Computed values

formula  symmetry  case  theory  remark  ΔE<sub>f</sub> [eV]
Ca2MgPt4Sn3  P-4m2  neutral Sn-on-Ca antisite, 30-atom cell, from the pure elements  SevenNet-0 (machine-learned potential)  -  1.87
tetragonal MgY<sub>3</sub>Ag<sub>4</sub>  P4/mmm, tetragonal  neutral vacant Y site (site 1 of 3), 32-atom simulation cell, with respect to the elemental phases  DFT-LDA  doubtful: it includes the strain energy of another functional's geometry  2.35
trigonal ordered ZnSe<sub>0.25</sub>Te<sub>0.75</sub>  P3m1, trigonal  neutral vacant Zn site (site 3 of 4), 32-atom simulation cell, with respect to the elemental phases  GGA-PBEsol  doubtful  1.99
MgCdZn4O6  Pm  neutral O vacancy (site 4 of 6), 24-atom cell, from the pure elements  HSE  -  2.64
Si7C4Ge3  P1  neutral Si vacancy (site 5 of 7), 28-atom cell, from the pure elements  GGA-PBEsol  -  0.75
rhombohedral Cu<sub>4</sub>GaP<sub>10</sub>  R3m, rhombohedral  neutral vacant P site (site 2 of 4), 30-atom simulation cell, with respect to the elemental phases  r²SCAN  -  1.35
tetragonal Tl<sub>2</sub>MnSiSe<sub>4</sub>  I-42m, tetragonal  neutral vacant Si site, 32-atom simulation cell, with respect to the elemental phases  GGA-PBEsol  not the ground state  2.81
monoclinic Cd<sub>3</sub>Ga<sub>2</sub>GeO<sub>8</sub>  Cm, monoclinic  neutral vacant O site (site 5 of 8), 28-atom simulation cell, with respect to the elemental phases  r²SCAN+rVV10  -  3.19
cubic Cu<sub>6</sub>MoO<sub>8</sub>  Pm-3, cubic  neutral Mo on the Cu site, 30-atom simulation cell, with respect to the elemental phases  r²SCAN  doubtful: the cells may be in different spin or electronic states, so their differences needn't come from the stated change  -1.19
rhombohedral AcZnPO  R-3m, rhombohedral  neutral native O interstitial, 32-atom simulation cell, with respect to the elemental phases  DFT-LDA  doubtful: it includes the strain energy of another functional's geometry  -2.84
Hf3Rh2CuGaAl2  Cm  neutral Hf vacancy (site 2 of 2), 27-atom cell, from the pure elements  vdW-DF-cx  doubtful: it includes the strain energy of another functional's geometry  3.55
trigonal Ga<sub>6</sub>As<sub>5</sub>Sb  P3m1, trigonal  neutral O interstitial defect, 36-atom simulation cell, with respect to the elemental phases  DFT-LDA  doubtful: it includes the strain energy of another functional's geometry  -1.44
tetragonal Nb<sub>2</sub>Pd<sub>9</sub>Sb  P4/mmm, tetragonal  neutral Pd on the Nb site, 24-atom simulation cell, with respect to the elemental phases  r²SCAN+SOC  doubtful: it includes the strain energy of another functional's geometry  0.47
monoclinic MgY<sub>3</sub>Rh<sub>8</sub>  Cm, monoclinic  neutral Rh on the Y site (next to 3 Mg, 12 Rh and 1 Y), 36-atom simulation cell, with respect to the elemental phases  N12  doubtful: it includes the strain energy of another functional's geometry  3.22
monoclinic Ta<sub>3</sub>In<sub>2</sub>Se<sub>6</sub>  C2, monoclinic  neutral In on the Ta site (site 2 of 2), 33-atom simulation cell, with respect to the elemental phases  PET-OMat-S (machine-learned potential)  -  2.67
orthorhombic Ru<sub>2</sub>CoPtAl<sub>4</sub>  Cmmm, orthorhombic  neutral Ru on the Pt site, 32-atom simulation cell, with respect to the elemental phases  DFT-LDA  doubtful: it includes the strain energy of another functional's geometry  1.09